Formula	Symmetry	Functional	Formation energy from the elements [eV atom⁻¹]
Cu3InLa3	Cmcm	r2SCAN meta-GGA	-0.3